DFT results

compound & space group & case & functional & substitution energy [eV] \\
\hline
alpha-GeSe & Pnma & O substituting for Se, 1 in 16 & LDA & -1.54 \\